pyrochlore yttrium dititanate, ion: H, by: interstitial, directions: 1; HSE06 (on a learned potential's structures, which DFT didn't relax again where its forces were small, with any size correction from that potential's own relaxations, and in HSE06's lattice); HSE06 diffusion barrier for interstitial hydrogen along the most favourable path 0.45 eV